DFT results

* Ga2O3 in the amorphous phase, Ga atom (bonded to 4 O at 1.79 to 1.93 Å) (the higher in coupling of 2 such), sample 6, generated by quenching, no defect introduced: HSE06 on r2SCAN geometries (remark: such values missed their lab check; a learned potential made the glass) ⁷¹Ga quadrupolar coupling constant C_Q 21.7 MHz
* amorphous In-Ga mixed oxide with a molar In-to-Ga ratio of 1:5, Ga atom (with a share of the trapped electrons; neighbours O at 1.90, 1.90 and 1.91 Å; nearest metal In at 2.65 Å; 1.7 Å from the defect) at an O vacancy holding one H (charge -1; as H on metal; the missing O was bonded to 1 In and 2 Ga; nearest metals Ga at 1.7 Å, In at 1.8 Å, Ga at 2.2 Å, Ga at 3.2 Å and Ga at 3.3 Å): LAK on r2SCAN geometries (remark: such values missed their lab check; a learned potential made the glass; metals trap two of the electrons, and in HSE06 such forms are almost never as stable as charge +1; the sign means little, as η is near 1) ⁷¹Ga quadrupolar coupling constant C_Q -18.0 MHz, quadrupolar asymmetry 0.83
* amorphous Ga-Zn mixed oxide with a molar Ga-to-Zn ratio of 2:1, Ga atom (bonded to 4 O; to 5 O without the defect; 3.65 Å from the defect) at interstitial H (charge -1; as H on metal; nearest metals Ga at 1.6 Å, Ga at 2.7 Å, Zn at 3.0 Å, Zn at 3.0 Å and Ga at 3.1 Å): LAK on r2SCAN geometries (remark: such values missed their lab check; a learned potential made the glass; usually not the lowest form at this charge) ⁷¹Ga quadrupolar coupling constant C_Q -9.0 MHz
* amorphous Ga-Zn mixed oxide with a molar Ga-to-Zn ratio of 5:1, Ga atom (bonded to 4 O; 3.21 Å from the defect) at an O vacancy holding one H (charge -1; as H on metal; the missing O was bonded to 3 Ga; nearest metals Ga at 1.5 Å, Ga at 1.5 Å, Ga at 1.8 Å, Ga at 3.3 Å and Ga at 3.5 Å): r2SCAN meta-GGA (remark: such values missed their lab check; a learned potential made the glass; metals trap two of the electrons) ⁷¹Ga quadrupolar coupling constant C_Q 13.1 MHz, quadrupolar asymmetry 0.44
* amorphous Ga-Zn mixed oxide with a molar Ga-to-Zn ratio of 1:1, Ga atom (bonded to 4 O; 1.98 Å from the defect) at an O vacancy (charge 0; the missing O was bonded to 2 Ga and 1 Zn; nearest metals Ga at 1.4 Å, Zn at 1.9 Å, Ga at 2.0 Å, Ga at 3.3 Å and Ga at 3.4 Å): HSE06 on r2SCAN geometries (remark: such values missed their lab check; a learned potential made the glass) ⁷¹Ga quadrupolar coupling constant C_Q 21.8 MHz
* amorphous In-Ga-Zn oxide (In:Ga:Zn = 3:1:1), Ga atom (bonded to 5 O; 3.92 Å from the defect) at interstitial H (charge -1; as H on metal; nearest metals In at 1.8 Å, In at 2.0 Å, Ga at 3.2 Å, Zn at 3.3 Å and Ga at 3.5 Å): LAK on r2SCAN geometries (remark: such values missed their lab check; a learned potential made the glass; usually not the lowest form at this charge) ⁷¹Ga quadrupolar coupling constant C_Q -21.0 MHz
* amorphous In-Ga mixed oxide with a molar In-to-Ga ratio of 2:1, Ga atom (bonded to 5 O at 1.84 to 2.16 Å), sample 6, generated by quenching, no defect introduced: r2SCAN meta-GGA (remark: such values missed their lab check; a learned potential made the glass) ⁷¹Ga quadrupolar coupling constant C_Q 17.2 MHz, quadrupolar asymmetry 0.11
* amorphous multicomponent oxide with In, Ga and Zn cations in a mole ratio of 1:4:1, Ga atom (bonded to 4 O at 1.80 to 1.92 Å), sample 4, generated by quenching, no defect introduced: HSE06 on r2SCAN geometries (remark: such values missed their lab check; a learned potential made the glass) ⁷¹Ga quadrupolar coupling constant C_Q -20.2 MHz
* amorphous In-Ga mixed oxide with a molar In-to-Ga ratio of 1:2, Ga atom (bonded to 4 O at 1.81 to 1.91 Å) (the higher in coupling of 2 such), sample 4, generated by quenching, no defect introduced: HSE06 on r2SCAN geometries (remark: such values missed their lab check; a learned potential made the glass) ⁷¹Ga quadrupolar coupling constant C_Q 19.5 MHz
* amorphous Ga-Zn mixed oxide with a molar Ga-to-Zn ratio of 1:2, Ga atom (with a share of the trapped electrons; neighbours O at 1.90, 1.90, 2.08 and 2.12 Å; nearest metal Zn at 2.85 Å; 1.8 Å from the defect) at an O vacancy (charge 0; the missing O was bonded to 1 Ga and 3 Zn; nearest metals Zn at 1.6 Å, Zn at 1.7 Å, Ga at 1.8 Å, Zn at 2.3 Å and Zn at 3.5 Å): LAK on r2SCAN geometries (remark: such values missed their lab check; a learned potential made the glass; the sign means little, as η is near 1) ⁷¹Ga quadrupolar coupling constant C_Q 8.3 MHz, quadrupolar asymmetry 0.76
* amorphous multicomponent oxide with In, Ga and Zn cations in a mole ratio of 1:3:2, Ga atom (bonded to 4 O; to 5 O without the defect; 2.97 Å from the defect) at interstitial H (charge -1; as H on metal; nearest metals Zn at 1.7 Å, Zn at 1.7 Å, Ga at 2.6 Å, Ga at 3.0 Å and Zn at 3.6 Å): LAK on r2SCAN geometries (remark: such values missed their lab check; a learned potential made the glass; usually not the lowest form at this charge) ⁷¹Ga quadrupolar coupling constant C_Q -20.2 MHz
* amorphous In-Ga-Zn oxide (In:Ga:Zn = 3:2:1), Ga atom (neighbours O at 1.81, 1.88 and 1.92 Å; H at 1.53 Å; nearest metal Zn at 2.75 Å; 1.53 Å from the defect) at an O vacancy with two H 2.1 and 4.1 Å away (charge +2; as one H on metal and a hydroxyl; the missing O was bonded to 1 In and 2 Ga; the metals nearest to the vacant site are Ga at 2.4 Å, In at 2.5 Å, Ga at 2.6 Å, In at 3.2 Å and In at 3.3 Å): r2SCAN meta-GGA (remark: such values missed their lab check; a learned potential made the glass) ⁷¹Ga quadrupolar coupling constant C_Q -33.5 MHz, quadrupolar asymmetry 0.71